Computed values

r²SCAN gives orthorhombic calcium dichloride (001) [#58] (film 6.2 angstroms in thickness) a ⟨d_NN⟩ of 2.642 Å, a geometric slab thickness excluding atomic radii of 4.210 Å and a closest atom–atom distance of 2.632 Å.

vdW-DF-cx predicts that a neutral La interstitial in lanthanum iridium silicide (LaIrSi3) [#107] (25-atom host supercell) has an electronic density of states near the Fermi level (within about 0.4 eV) of 0.358 states/eV per atom.

MACE-MPA-0 (machine-learned potential) gives a neutral Ir-on-Ru antisite in RuIr [P-6m2] (36-atom cell, Ru-rich) an E_form of 0.13 eV.

PW91 predicts that the (010) surface of IrPd3 [P21/m] (3.9 Å film) has an electronic density of states near the Fermi level (within about 0.2 eV) of 1.560 states/eV per atom.

PBEsol gives layered lithium cobalt dioxide (11-20) [#166] (film 7.0 angstroms in thickness) a work function Φ of 4.35 eV. Experiment gives LiCoO2 (R-3m) a work function of 4.36 eV (p-type).

PBE+D3(BJ) predicts that HfPt3Se8 [P2/m] has an average interlayer spacing of 5.489 Å.

PET-OMat-S (machine-learned potential) gives a (001) slab of palladium bismuth antimonide (PdBiSb) [#2] (film 6.3 angstroms in thickness) a surface energy σ of 0.25 J/m^2.

MACE-MPA-0 (machine-learned potential) gives the (100) surface of CoB [Pnma] (7.6 Å film) a surface energy σ of 2.60 J/m^2.